{"compound": "InCrO3", "space_group": "Pnma", "method": "r2SCAN meta-GGA", "compression modulus [GPa]": 214}
{"compound": "Ba2Sr6Ti5Re3O24", "space_group": "Cmm2", "method": "r²SCAN+U", "E_f [eV/atom]": -3.1}
{"compound": "GaBN2", "space_group": "P21, #4", "method": "r2SCAN meta-GGA", "mean atomic volume [Å3/atom]": 9}
{"compound": "Al5Ta2V3O14N2", "space_group": "P1", "method": "HSE06 hybrid DFT", "calculated E_gap [eV]": 2.6}
{"compound": "Zn2AuInO4", "space_group": "R3m, #160", "method": "r2SCAN meta-GGA", "shear modulus [GPa]": 38, "modulus of elasticity [GPa]": 105}
{"compound": "rhombohedral Sb2Se3", "space_group": "R-3m", "method": "r²SCAN+rVV10", "density [g/cm3]": 5.87, "atomisation energy per atom [eV/atom]": 3.01, "experimental value": "Sb2Se3 (Pnma): cohesive energy = 2.82 eV per atom (heats of formation); Sb2Se3 (orthorhombic, Pnma): density = 5.81 g/cm³ (298 K)"}
{"compound": "TiWC2", "space_group": "P4/mmm", "method": "r2SCAN meta-GGA", "shear modulus [GPa]": 228, "modulus of elasticity [GPa]": 557}
{"compound": "NiGaSbS4", "space_group": "Pm, #6", "method": "r²SCAN+rVV10", "E_f [eV/atom]": -0.5}
{"compound": "Cu5O4F", "space_group": "P1, #1", "method": "HSE06 hybrid DFT", "largest site-resolved magnetic moment [μ_B]": 0.73, "saturation magnetisation μ_0M_s [T]": 0.00, "energy advantage of parallel spin alignment over the best alternative arrangement [meV per magnetic atom]": -19}
{"compound": "La2TiNbO3N3", "space_group": "R3", "system": "(01-12) surface", "method": "r2SCAN meta-GGA", "specific surface energy [J/m2]": 1.5}
{"compound": "Sr3Nb2CS4", "space_group": "C2/c, #15", "method": "r²SCAN+rVV10", "density [g/cm3]": 4.30, "formation energy with respect to competing phases [meV per atom]": 81, "atomisation energy per atom [eV/atom]": 5.75, "density of states at the Fermi level [per eV per atom]": 0.13}
{"compound": "Ag3RuCl6", "space_group": "P-1, #2", "method": "r²SCAN+rVV10", "density [g/cm3]": 4.88, "formation energy with respect to competing phases [meV per atom]": 49, "atomisation energy per atom [eV/atom]": 3.09}
{"compound": "Nb5S2", "space_group": "I4/mmm", "method": "r²SCAN+rVV10", "shear modulus [GPa]": 37, "modulus of elasticity [GPa]": 99}
{"compound": "Y4MnN5", "space_group": "Pmmm, #47", "method": "r2SCAN meta-GGA", "mean atomic volume [Å3/atom]": 14}
{"compound": "Ru4AlSi3", "space_group": "I4/mmm, #139", "method": "r2SCAN meta-GGA", "E_f [eV/atom]": -0.7}
{"compound": "Ni3HfO5", "space_group": "Cmcm, #63", "method": "the learned potential PET-OMATPES, at its own relaxed structure and not DFT's", "V_0 (MLIP-relaxed structure) [Å3/atom]": 9.68, "formation energy from a machine learning potential at its own optimized geometries [eV/atom]": -1.949, "ML-potential decomposition energy (negative if stable, all structures relaxed with the same potential) [meV per atom]": 64}
{"compound": "Co4Ni4Zn", "space_group": "I4/mmm", "method": "r2SCAN meta-GGA", "E_f [eV/atom]": 0.0}
{"compound": "La2FeVO6", "space_group": "P21/c, #14", "method": "r²SCAN+U", "remark": "the magnetic order is undecided", "magnetic moment per atom [μB per atom]": 0.3}
{"compound": "MnFeF6", "space_group": "P21/c, #14", "method": "r²SCAN+U", "density [g/cm3]": 3.67, "formation energy with respect to competing phases [meV per atom]": 3}
{"compound": "Ca2SiO4", "space_group": "P4/mmm, #123", "method": "DD-RSH-CAM", "offset of the lowest direct gap above the band gap calculated with DD-RSH-CAM [eV]": 0.61}
{"compound": "Li10Rh2H7", "space_group": "P-3m1, #164", "method": "r2SCAN meta-GGA", "remark": "the magnetic order is undecided", "magnetic moment per atom [μB per atom]": 0.0}
{"compound": "CuAlSi2N4", "space_group": "I-4, #82", "system": "(1 0 2) facet", "method": "r2SCAN meta-GGA", "remark": "may be polar", "specific surface energy [J/m2]": 2.5}
{"compound": "AcCrGe3", "space_group": "P63/mmc, #194", "system": "(10-10) facet", "method": "r2SCAN meta-GGA", "specific surface energy [J/m2]": 0.8}
{"compound": "V2NiH6", "space_group": "Immm, #71", "method": "r2SCAN meta-GGA", "shear modulus [GPa]": 60, "modulus of elasticity [GPa]": 157}
{"compound": "In18As15S4", "space_group": "R3", "method": "r²SCAN+rVV10", "calculated E_gap [eV]": 0.0}
{"compound": "Al5BiP4", "space_group": "Cc, #9", "method": "r²SCAN+rVV10", "mean atomic volume [Å3/atom]": 22}
{"compound": "CaScCF", "space_group": "P4/nmm", "method": "r2SCAN meta-GGA", "density [g/cm3]": 3.34, "formation energy with respect to competing phases [meV per atom]": 185, "atomisation energy per atom [eV/atom]": 5.37, "density of states at the Fermi level [per eV per atom]": 0.16}
{"compound": "Be4SiN4", "space_group": "Cm", "method": "diffusion Monte Carlo on cohesion (with LDA's fixed nodes, against r²SCAN)", "change in cohesive energy on going from DFT to diffusion QMC [eV/atom]": -0.15}
{"compound": "GeSeS", "space_group": "P21/c, #14", "method": "r²SCAN+rVV10", "E_f [eV/atom]": -0.3}
{"compound": "LiGa3GeBiSb", "space_group": "R3m", "method": "r²SCAN+D4", "compression modulus [GPa]": 53}
{"compound": "LiSi2BN4", "space_group": "I-4", "method": "r2SCAN meta-GGA", "density [g/cm3]": 3.28, "formation energy with respect to competing phases [meV per atom]": 240, "atomisation energy per atom [eV/atom]": 5.63}
{"compound": "Co6Ir", "space_group": "C2/m", "method": "r2SCAN meta-GGA", "largest site-resolved magnetic moment [μ_B]": 2.03, "saturation magnetisation μ_0M_s [T]": 1.77, "magnitude of the spin polarization at the Fermi level [%]": 57, "energy advantage of parallel spin alignment over the best alternative arrangement [meV per magnetic atom]": 110}